* palladium monosilicide (Pnma), freestanding [001]-oriented nanowire, 0.43 nm in diameter,, Pd₃Si₃ per period, 6 atoms in total: r²SCAN (remark: not checked against measurements; partly reconstructed from the ideal cut) per-atom excess energy E_exc vs. bulk (0 K) 1.377 eV per atom, surface excess energy based on nominal area at 0 K 1.60 J m-2
* amorphous In-Ga-Zn-O (In:Ga:Zn = 2:1:3), Zn atom (bonded to 6 O at 1.91 to 2.27 Å), quenched, defect-free, sample ID 3: LAK on r²SCAN geometries (remark: such values missed their lab check; a learned potential made the glass) ⁶⁷Zn NQCC (C_Q) -26.6 MHz
* second intermediate in the aqueous cleavage of the Ti-O bond of Ti(OSiH3)2(OH)-OSiH3 (a cluster model of a silicate of Ti) by H3PO4, 3 further explicit waters, etchant at 1 mol/L, a path on which the metal first binds the new group; at this point: with the bond whole and a new group other than water on the metal: ωB97M-V/SMD//B3LYP-D4 Ti-O Wiberg bond order (bond to the leaving group) 0.29, intrinsic atomic orbital (IAO) charge on the Ti center 1.47 e, IAO charge on the leaving O -0.86 e
* amorphous gallium zinc oxide with an atomic Ga:Zn ratio of 1:5, Zn atom (bonded to 4 O; 3.70 Å from the defect) at interstitial H (charge -1; as H on metal; nearest metals Zn at 1.6 Å, Zn at 1.7 Å, Ga at 3.3 Å, Zn at 3.4 Å and Zn at 3.5 Å): r²SCAN (remark: not checked against measurements; a learned potential made the glass; usually not the lowest form at this charge; includes a lasting rearrangement of the glass; without the cell's charged background, about 0.2 eV higher per unit of positive charge; with the core hole its sign may differ) Zn 1s XPS binding energy shift (initial-state approximation) referenced to the mean of all Zn sites in the defect-free film -0.29 eV, ΔE_B(Zn 1s, initial state) with respect to the same site in the defect-free cell 0.10 eV
* GaEt3 adsorbed on fluorinated bixbyite In2O3(111), with 3.4 bridging F per nm², non-dissociative adsorption, θ = 0.56 nm⁻²: HSE06-D3//r²SCAN+rVV10 (remark: not checked against measurements; at best metastable, as a reacted form is lower in r2SCAN+rVV10) adsorption energy, negative when adsorption is favourable -1.45 eV
* Ge(111):Br (1 Br per top Ge), etch step (*Ge)3GeBr + H(g) → (*Ge)2GeHBr + *Ge• (H• breaking the Ge-Ge back bond), lateral cell size: 1.25 nm²: rev-vdW-DF2//r²SCAN+rVV10 (remark: not checked against measurements) energy of adsorption before reaction (negative = favourable) -0.09 eV, reaction energy ΔE_r (product relative to isolated reactants) -0.91 eV
* Si diffusion along the fcc Cu Σ3[11̄0](111) STGB: GGA-PBEsol (remark: the same calculation in r2SCAN missed its lab check) energy change on segregation from the lowest-energy site in bulk Cu (negative if energetically favourable) -0.02 eV
* amorphous In-Zn oxide (In:Zn = 1:5), O atom (bonded to 1 In and 3 Zn; 3.71 Å from the defect) at interstitial H (charge -1; as H on metal; nearest metals Zn at 1.6 Å, Zn at 1.7 Å, Zn at 2.9 Å, Zn at 3.2 Å and Zn at 3.2 Å): r²SCAN (remark: not checked against measurements; a learned potential made the glass; usually not the lowest form at this charge; includes a lasting rearrangement of the glass; without the cell's charged background, about 0.2 eV higher per unit of positive charge; with the core hole its sign may differ) O 1s XPS binding energy shift (initial-state approximation) referenced to the mean of all O sites in the defect-free film 0.51 eV, ΔE_B(O 1s, initial state) with respect to the same site in the defect-free cell 0.04 eV
* amorphous indium zinc oxide with an atomic In:Zn ratio of 1:2, In atom (neighbours O at 2.11, 2.11, 2.14 and 2.19 Å; H at 1.88 Å; nearest metal Zn at 2.88 Å; 1.88 Å from the defect) at interstitial H (charge -1; as H on metal; nearest metals In at 1.9 Å, Zn at 2.0 Å, In at 2.2 Å, In at 3.2 Å and In at 3.2 Å): r²SCAN (remark: such values missed their lab check, which had only other elements; a learned potential made the glass; usually not the lowest form at this charge) ¹¹⁵In nuclear quadrupole coupling constant (C_Q) 248 MHz, electric field gradient asymmetry parameter 0.56
* reaction Ru(C6H6)(tmm)* → Ru(CH2C(CH)CH2)(C6H6)* + H* on Ru(0001) precovered with 3.1 tmm per nm², 1.59 nm² cell, tmm: trimethylenemethane: r²SCAN+rVV10//rev-vdW-DF2 (remark: the same calculation in rev-vdW-DF2 missed its lab check on clean surfaces' barriers; it binds differently on the clean surface) ΔE_TS relative to the clean surface (gas-phase reference for both) 2.95 eV
* monoclinic HfO2 (P21/c), Lu on Hf's site, charge +1, spin 1, about C1 symmetry, nucleus: O with 3 Hf at 2.05 to 2.17 Å, 3.86 Å from the atom with the most spin: HSE06 (remark: a lower, rearranged state exists) Fermi contact hyperfine coupling a_iso of ¹⁷O -9.36 MHz, uniaxial hyperfine constant b of the oxygen-17 nucleus (A∥ = a + 2b) -10.8 MHz, oxygen-17 quadrupole coupling constant (QCC) -2.16 MHz, asymmetry parameter η 0.50, atomic spin population (Voronoi partitioning) 0.127 electrons, integrated s spin density inside the atomic PAW sphere 0.003 electrons
* β-gallia (C2/m), Au-on-Ga substitution (AuGa), charge +1, spin 1/2, on the Ga site with 6 O at a mean 2.00 Å, about C1 symmetry, nucleus: Au with 6 O at 1.99 to 2.25 Å, part of the defect and with the most spin: r²SCAN on HSE06 geometries (remark: transition-metal guests' couplings missed their lab check; the orbital term is left out, and may be large) A_iso(¹⁹⁷Au) -52.7 MHz, ¹⁹⁷Au hyperfine anisotropy parameter (A_∥ − a_iso)/2 17.4 MHz
* Y-P co-doped m-Hf₀.₅Zr₀.₅O₂ (P21/c), 6.25 cat% Y and 6.25 cat% P, relaxed lattice parameters and positions (zero stress), one Hf₁₄Zr₁₄Y₂P₂O₆₄ SQS, no configurational averaging: r²SCAN (remark: not checked against measurements) average ion-clamped dielectric constant ε_∞ 4.49
* reaction Ni(dmap)2* → Ni(CH3N(CH3)CH2C(CH3)O)(dmap)* + H* on Al-terminated Ni2Al3(10-11), dmap: 1-dimethylamino-2-propoxide: rev-vdW-DF2 C–H distance in the transition state, breaking bond 2.22 Å, absolute value of the transition-state imaginary frequency, frozen slab 198 1/cm, q_Bader(ads) at the TS -3.72 e, E_ZPE(TS) − E_ZPE(IS) -0.23 eV
* 4H-silicon carbide, Mg-on-Si substitution paired with a P-on-C substitution (MgSi–PC), 4H polytype, charge +1, spin 1, on the quasi-cubic site of C and the quasi-cubic site of Si, about Cs symmetry, nucleus: C with 3 Si at 1.85 to 1.89 Å and 1 Mg at 2.11 Å, with the most spin, mean of 2 alike: HSE06 ¹³C Fermi contact term a 26.2 MHz, axial component b of the carbon-13 hyperfine tensor (A∥ = a + 2b) 26.4 MHz, atomic spin population (Voronoi partitioning) 0.565 electrons, integrated s spin density inside the atomic PAW sphere 0.018 electrons, local p-channel spin population (PAW-sphere projection) 0.304 electrons
* gas-phase oxygen transfer Cu(hfac) + N2O → CuO(hfac) + N2, hfac: hexafluoroacetylacetonate: ωB97X-D3(BJ) (remark: spin-contaminated) activation entropy at 298 K and 1 bar relative to the separated reactants on the singlet surface -129.6 J/(mol K), zero-point energy correction to the activation enthalpy from separated reactants (singlet pathway) -8.2 kJ/mol
* bare cobalt (0001) substrate, band of the Co-S stretch of S bonded to C and three Co (mixed with the skeletal bend at S bonded to C and three Co; skeletal bend at Co bonded to 9 Co and S; the higher in wavenumber of 2 such; one mode per cell) at the reacting site after the step EtSH → SEt* + H* (EtSH dissociates at a bond to H), slab model with a cell area of 0.8 nm²: GGA-PBEsol (remark: the product may have lower forms) average interatomic distance in the bonds that stretch 2.137 Å
* O-vacancy–2H complex near the interface of a HfSiO₄ overlayer on Si(001), a-HfSiO₄, 0.4 Å from interface 1 = upper Si(001) surface in contact with HfSiO₄: r²SCAN (remark: one site in one model; a metastable level in HSE06; its depth differs with its charge; the same calculation in HSE06 missed its lab check) +2/+1 CTL with respect to the VBM of Si 0.70 eV
* AlOs (Pm3̄m), Au-on-Al substitution (AuAl): optB86b-vdW on r²SCAN geometries (remark: not checked against measurements) heat of solution of gold (references: bulk Au and bulk Al) 2.83 eV
* α-Al2O3 (R-3c), Ag on Al's site, net spin 1 μB at charge +1 and 2 μB at charge 0: DD-r²SCAN (remark: such values missed their lab check) E_em for electron capture at q = +1 (vertical, if radiative) 6.89 eV, vertical optical transition energy for electron ionization at q = 0 9.25 eV, vertical PL energy, valence band hole captured by the defect at q = 0 0.90 eV, vertical photoionization energy for hole emission from charge state +1 3.26 eV
* bare W(110) slab, surface W atom (bonded to 10 W, and to S of the adsorbate; level with the adsorbate-free surface's top heavy atom; one of 3 alike) beside reacted SF4 (split into S (on W) and 4 × F (on W)), coverage 0.88 × 10¹⁴ cm⁻²: PBEsol ΔSCF on r²SCAN+rVV10 geometries (remark: its lab check passed, but had no case like this; other products may be lower) E_B(W 4f7/2) (E_F = 0, calibrated to one experimental line) 31.28 eV, XPS chemical shift of W 4f7/2 from the substrate component -0.11 eV
* GeTe (R3m), polar rhombohedral structure, in shear on (10-11) along [-12-10], other stresses relaxed: r²SCAN change in volume when sheared to 1.4% strain 0.0 %, change in volume when sheared to 2.4% strain 0.0 %, change in volume when sheared to 3% strain 0.0 %, change in volume when sheared to 3.5% strain 0.0 %, change in volume when sheared to 4.4% strain 0.3 %, change in volume when sheared to 5.2% strain 0.4 %
* interstitial O near the SiO₂/Si(110) interface, interface 1, 1.7 Å into the Si, coordinated by 2 Si in charge state 0 and 2 Si in charge state -2, Fermi level at the valence-band maximum of Si, relative to the O₂ molecule: HISS (remark: one site in one model; the defect moves or rebonds away from this site; not checked against measurements) formation energy for a defect charge of 0 -3.50 eV
* Si monomer on Fe(100): transition-state theory on RPBE (remark: the same calculation in r2SCAN+rVV10 missed its lab check on barriers; the prefactor is assumed, and may be tenfold off) per-path rate constant for adatom exchange with a surface atom at 25 °C 9.8 s⁻¹, per-path rate constant for adatom exchange with a surface atom at 100 °C 2300 s⁻¹, per-path rate constant for adatom exchange with a surface atom at 250 °C 1.1e+06 s⁻¹, per-path rate constant for adatom exchange with a surface atom at 400 °C 3.6e+07 s⁻¹
* SiCl₃(CF3COCHCOCF3) + e⁻ → SiCl₃ + [CF3COCHCOCF3]⁺ (rearranged) + 2 e⁻, gas phase, hfac: hexafluoroacetylacetonato: B2GP-PLYP-D3(BJ)//ωB97X-D3(BJ) (remark: not checked against measurements) thermochemical threshold at 0 K 14.33 eV
* wurtzite AlN with Zn on 8.33% of the cation sites and Zr on 8.33% of the cation sites, (0001) film at -2% biaxial strain, one quasi-random Al40Zn4Zr4N48 cell, uniform polarization reversal through the layered hexagonal structure: r²SCAN+rVV10 (remark: not checked against measurements) polarization reversal barrier 504.9 meV per formula unit, energy offset of the reversed-polarization state from the starting state, without dopant migration 3.9 meV per formula unit, half the switched polarization along c 135.8 μC cm⁻²
* hexagonal La2O3 (P-3m1), Zn on La's site, charge -2, spin 1/2, about Cs symmetry, nucleus: Zn with 3 O at 2.13 to 2.14 Å, part of the defect and with the most spin: DD-PBE0 on HSE06 geometries (remark: this charge is never the stable one) ⁶⁷Zn quadrupolar coupling constant C_Q 6.90 MHz, atomic spin population (Voronoi partitioning) 0.473 electrons
* α-quartz silicon dioxide (P3₂21), Sn-on-Si substitution paired with an O-site vacancy (SnSi–VO), lowest-energy configuration for each charge state: DD-r²SCAN (remark: not checked against measurements) V_rel (q = 0) 3.5 Å³, dE_f/dε for biaxial strain in the (001) plane, tension positive, q = 0 -9 meV/%, rate of change of the formation energy with uniaxial-stress tensile strain along [100], q = 0, lowest value over orientations -13 meV/%, dE_f/dε for uniaxial stress ∥ [100] (ε > 0 in tension, q = 0, max. over orientations) 0 meV/%
* gaseous CoOI2, name: diiodooxocobalt: r²SCAN-D4//ωB97X-D3(BJ) (remark: not checked against measurements; a ground state's spin is unsure; an electronic state is unsure; this method's vertical and adiabatic electronic energies are in an impossible order, so at least one is poor) EA_ad 4.46 eV
* a bilayer of GaSe-type Ga2SSe (Se-Ga-Ga-S from the bottom) on GaS with its upper layer shifted 5/12 of the cell's long diagonal from AbbA AccA stacking, sites lettered from the bottom, anions in capitals, strained to a common lattice, AbbA BaaB is at 1/3: r²SCAN+rVV10 (remark: not checked against measurements) energy referenced to the AbbA BaaB stacking configuration 7.21 meV per unit cell, perpendicular distance between facing atomic planes of neighbouring layers 3.335 Å, out-of-plane potential difference (top minus bottom, in vacuum) -210.9 mV
* the reaction chd* → cyclo[CH2CHCHCHCHCH]* + H* on Mo/Si-terminated tetragonal MoSi2(110), chd: 1,3-cyclohexadiene: optB88-vdW//rev-vdW-DF2 (remark: not checked against measurements) ΔE_r (each adsorbed species calculated separately) 0.34 eV
* GeSe₂ with an amorphous structure, reaction Se-Se + HBr → Se-Br + H-Se of one molecule with one Se-Se bond, at one 2.36 Å bond picked as typical, with the attacked Se bonded to 1 Ge and 1 Se, and the leaving Se to 1 Se and 1 Ge at an angle of 101° to the bond, at the transition state: r²SCAN+rVV10 (remark: a learned potential made the glass; other bonds change too) imaginary vibrational frequency with the remaining glass atoms frozen 77 1/cm, distance between the attacked and leaving Se atoms 3.42 Å, Se···Br separation of the attacked centre and the guest molecule's Br 3.18 Å, distance between the Br of the molecule and the transferred H 2.09 Å, Se···H distance (leaving atom to transferred atom) 1.53 Å